At the r²SCAN+rVV10 level, the reaction O-H* + HfCl4 → O-HfCl3* + HCl at a full inhibitor layer of benzotriazole (bound by benzotriazole + OH* → C6H4N3* + H2O; 2.1 per nm²) on amorphous SiO2 film surface with an areal OH density of 4.1/nm² (1.45 nm² periodic slab model) (remark: one patch of a glass that a learned potential made; the slab has a lower form) shows a reacting H-Cl distance at the transition state of 1.50 Å, a reacting Hf-O distance at the transition state of 2.03 Å, a reacting O-H distance at the transition state (shortest of 3) of 1.02 Å, a reacting O-H distance at the transition state (longest of 3) of 1.52 Å and a reacting Hf-Cl distance at the transition state of 2.62 Å.